r2SCAN ΔSCF on r2SCAN+rVV10 geometries predicts that an N atom (in C2H6N; bonded to 2 C, and to Ga of the surface) of the adsorbed product of the step Ta(NMe2)5 → Ta(NMe2)4* + NMe2* on bare a-InGaZnO4 (areal coverage of 0.86 per square nanometer) (remark: its lab check passed, but had no case like this; one small patch, and a learned potential made the glass; the product may have lower forms) has a core-level N 1s binding energy (from the vacuum level of the adsorbate-free surface, calibrated to one measured line) of 403.96 eV.